Cl/α-cristobalite SiO2(101) at a coverage of 4.9 nm⁻², etch step (*O)SiCl3 + HF(g) → *OH + SiCl3F(g) (HF breaking the last Si-O back bond; once the site has reacted with 2 HCl), 1.63 nm² slab model by r2SCAN+rVV10 => Si-F distance at the transition state (a bond that the reaction forms) 1.65 Å, O-H distance at the transition state (a bond that the reaction forms) 1.27 Å, F-H distance at the transition state (a bond that the reaction breaks) 2.23 Å, Si-O distance at the transition state (a bond that the reaction breaks) 1.78 Å, lower bound on the transition state's imaginary frequency 430 cm-1
hydroxylated monoclinic HfO2(-111), with 2.3 terminal OH and 2.3 bridging OH per nm², band of the O-H stretch of hydrogen-bonded OH bonded to two Hf (the higher in wavenumber of 2 such; one mode per cell) at the reacting site before the step O-H* + O-MoO2Cl* → (O)2MoO2* + HCl (earlier: MoO2Cl2 binds at O-H and loses Cl as HCl), 1.3 nm² cell by r2SCAN+rVV10 (remark: such values missed their lab check in r2SCAN+rVV10; other bonds also changed, which the equation doesn't show; rough for a hydrogen-bonded group) => anharmonic wavenumber (Morse estimate) 3468 cm-1